Computed values

α-cristobalite SiO2(101) with a single-silanol density of 4.9 nm⁻², reaction Al-O-H* + Zr(NMe2)4 → Al-O-Zr(NMe2)3* + HNMe2 (next cycle's ligand exchange; following O-H* + AlMe3 → O-AlMe2* + CH4 and then O-AlMe2* + H2O → O-AlMe(OH)* + CH4 and then O-AlMe(OH)* + H2O → O-Al(OH)2* + CH4; the grafted Al is bonded to one O and one OH of the surface), computational cell spanning 1.63 nm^2 by RPBE//r2SCAN+rVV10 (remark: not checked against measurements; other bonds change too; the starting surface has a lower form) -> reaction energy from separated reactants to separated products -0.32 eV, reaction energy ΔEr before product desorption, referenced to the separated reactants -1.07 eV, desorption energy of the gas-phase product 0.75 eV